Q: What does LDA (VWN) give for cubic SrTiO3 [Pm-3m] (+2.4% biaxial strain in the (111) plane, other dimensions held)?
A: The calculated energy band gap is 1.6 eV.
When unstrained SrTiO3 (cubic perovskite, Pm-3m) is measured, the band gap is 3.3 eV (indirect, approximate).